DFT results

At the AM05 level, B2 NiAl(1 1 0) (12.1-Å-thick slab) (remark: doubtful: it includes the strain energy of another functional's geometry) shows a surface energy per unit area of 2.01 J/m2.
According to PET-MAD-S 1.6 (machine-learned potential), GaP(1 1 0) (3.9-Å-thick slab) has a surface energy per unit area of 0.71 J/m2. Measurements on it find a surface energy of 0.94 J/m² ((110) face, fracture energy, fracture experiments).
At the WC level, TiSi(0 1 0) (Cmmm, no. 65) (10.5-Å-thick slab) (remark: doubtful: it includes the strain energy of another functional's geometry) shows a surface energy per unit area of 1.42 J/m2.
According to revPBE, MoIr(10$\bar{1}$0) (R$\bar{3}$m, no. 166) (4.7-Å-thick slab) (remark: doubtful: it includes the strain energy of another functional's geometry) has a surface energy per unit area of 2.68 J/m2.
According to PET-MAD-S 1.6 (machine-learned potential), NaH(0 0 1) (Fm$\bar{3}$m, no. 225) (16.8-Å-thick slab) has a surface energy per unit area of 0.28 J/m2.
At the DFT (r2SCAN) level, B20 NiSi(0 0 1) (8.9-Å-thick slab) shows a surface energy per unit area of 0.92 J/m2.
According to DFT (r2SCAN), the (110) surface of chalcopyrite MgSiAs2 (I-42d) (10.5 Å film) has a surface energy per unit area of 0.75 J/m2.
According to PET-OMat-S (machine-learned potential), TaNSe(0 0 1) (P2$_{1}$/c, no. 14) (11.2-Å-thick slab) has a surface energy per unit area of 0.91 J/m2.
According to DFT (r2SCAN), Na$_{2}$SeO$_{4}$(0 1 0) (Fddd, no. 70) (7.8-Å-thick slab) has a surface energy per unit area of 0.46 J/m2.
According to DFT (PBE), the (010) surface of FeB-type YNi (Pnma) (6.2 Å film) has a surface energy per unit area of 1.26 J/m2.
At the rigid-ion Morse (force field) level, Mg$_{2}$ZnO$_{3}$(0 1 0) (Immm, no. 71) (4.2-Å-thick slab) shows a surface energy per unit area of 1.06 J/m2.
According to CHGNet 0.3.0 (machine-learned potential), bcc Fe(1 1 0) (12.0-Å-thick slab) has a surface energy per unit area of 1.16 J/m2. Experiment gives Fe (α (bcc), Im-3m) a mean surface energy of 2.2 J/m².
At the DFT (PBEsol) level, L12 LuGa$_{3}$(1 1 1) (12.2-Å-thick slab) (remark: doubtful: it includes the strain energy of another functional's geometry) shows a surface energy per unit area of 1.11 J/m2.
According to DFT (PBEsol), KCrS$_{2}$(11$\bar{2}$0) (R$\bar{3}$m, no. 166) (7.2-Å-thick slab) has a surface energy per unit area of 0.64 J/m2.
At the SevenNet-l3i5 (machine-learned potential) level, GaN(10$\bar{1}$0) (11.0-Å-thick slab) shows a surface energy per unit area of 1.53 J/m2.
At the DFT (r2SCAN) level, SnSiC$_{2}$(10$\bar{1}$0) (P6$_{3}$mc, no. 186) (14.5-Å-thick slab) (remark: doubtful: it includes the strain energy of another functional's geometry) shows a surface energy per unit area of 1.81 J/m2.